Computed values

We ran DFT (PBEsol) on K2SbNbO6 (P4/mmm) and found that its mean atomic volume is 12.6 Å3/atom.